Crystal, Case, Functional, Remark, Hole mass (harmonic mean over directions) [m_e]
cinnabar-type HgO, +1.5% biaxial strain in the (10-10) plane, HSE06+D3, doubtful, 1.682